First-principles data

According to DFT (LDA), AsIn$_{4}$P$_{2}$Sb in P-42m (remark: without LO-TO splitting) has a highest Γ-point phonon frequency of 303 cm-1. According to DFT-r2SCAN, Cd$_{4}$HgSe$_{2}$Te$_{3}$ in R3m has a mass per unit volume of 6.052 g/cm^3, a mean nearest-neighbour distance of 2.746 Å, an a-axis length of 4.524 Å, a length of lattice vector c of 55.30 Å and a mean distance d$_{avg}$ of the 4 nearest atoms from the Cd site of 2.770 Å. At the PET-OMat-S (machine-learned potential) level, In4N2PBi in P3m1 shows an E$_{f}$ of 0.14 eV per atom. At the LC-ωPBE level, Br$_{5}$ClSTl$_{2}$ in I4mm shows a shear modulus (VRH average) of 8.37 GPa, a Young's modulus E in the Hill approximation of 21.06 GPa, a highest zone-center phonon frequency of the computed cell of 304.8 cm-1, a Hill-averaged Poisson ratio of 0.259, a longitudinal sound velocity v$_{l}$ (polycrystalline) of 2.177 km s⁻¹ and a transverse elastic wave velocity in the polycrystal of 1.243 km s⁻¹. According to OFR2, PtRh$_{3}$Sr$_{2}$ in R-3m has an E$_{f}$ of -0.42 eV per atom. According to rVV10, GeI$_{4}$Si$_{3}$Te$_{4}$ in P1 ((010)-plane biaxial strain: -2.25%, cell clamped out of plane) has a min. optical phonon freq. at Γ (imag. as negative) of 33.53 cm-1. At the DFT-r2SCAN level, Ge$_{4}$Ru$_{3}$W in R3 shows a calculated E$_{g}$ of 0.00 eV. According to DFT-r2SCAN, Ir$_{3}$LaTi$_{2}$ in P4/mmm has an a-axis length of 3.086 Å, a length of lattice vector c of 10.83 Å, a mass per unit volume of 13.06 g/cm^3 and a mean nearest-neighbour distance of 2.693 Å. According to DFT-HSE06, ClF$_{2}$K in R-3m has a calculated E$_{g}$ of 5.13 eV. According to M11-L, Al$_{3}$AsPSb in P3m1 (remark: doubtful) has an average electron effective mass of 0.46 m_e. At the SCAN+rVV10 level, C$_{2}$N$_{4}$NbTa$_{5}$ in Amm2 shows an electronic DOS in a window of about ±0.4 eV centered on the Fermi energy of 0.230 states/eV per atom. According to optB88-vdW, Fe$_{2}$MoNSc in P4/mmm has a net magnetization of 0.00 μB per atom. At the PET-OMAD-S (machine-learned potential) level, ordered Mg$_{0.75}$Zn$_{0.25}$Se in R-3m shows an E$_{f}$ of -1.04 eV per atom. At the PBE0 level, AsGaSSe$_{3}$ in P1 (remark: without LO-TO splitting) shows a highest Γ-point phonon frequency of 399 cm-1. At the DFT-r2SCAN level, Sn5SiO12 in Cm shows an average distance between Si and its 4 nearest neighbours of 1.644 Å and an average distance between Sn and its 4 nearest neighbours of 1.970 Å. At the DFT-PBEsol level, Al$_{5}$IrNi$_{2}$Ru$_{2}$ in P4mm (uniaxial [100] strain of -1.5%) shows a ρ(300 K) of 12.3 μΩ·cm. At the DFT-PBEsol level, LiScNiGe in F-43m (remark: without LO-TO splitting) shows a highest Γ-point phonon frequency of 435 cm-1. At the DFT-r2SCAN level, Ti3Mo2Co in P4/mmm shows a mass per unit volume of 7.321 g/cm^3, a mean nearest-neighbour distance of 2.674 Å, an a-axis length of 3.094 Å, a length of lattice vector c of 9.345 Å and a mean distance d$_{avg}$ of the 14 nearest atoms from the Co site of 2.831 Å. At the DFT-r2SCAN level, Fe$_{2}$InNb in Fm-3m (-1% equibiaxial strain in (110)) (remark: without LO-TO splitting) shows a highest Γ-point phonon frequency of 273 cm-1. At the MACE-MPA-0+D3(BJ) (machine-learned potential) level, Ca2Zn3S4Se in I-4m2 shows an E$_{f}$ of -1.21 eV per atom. At the WC level, CsBeAs in P4/nmm shows a K$_{0}$ of 10 GPa. According to DFT-PBEsol, MoZn$_{5}$ in Cmmm has a mass per unit volume of 8.455 g/cm^3, a mean nearest-neighbour distance of 2.654 Å, an a-axis length of 3.760 Å, a b-axis length of 11.51 Å, a length of lattice vector c of 3.840 Å and a mean distance d$_{avg}$ of the 12 nearest atoms from the Zn site of 2.694 Å. According to DFT-PBEsol, NbNi2Al in P4/mmm has an atomic volume of 12.7 A^3/atom. According to HISS, Si$_{2}$Ti$_{2}$V in P4/mbm (uniaxial [110] strain of +1%) has an atomic volume of 14.1 A^3/atom.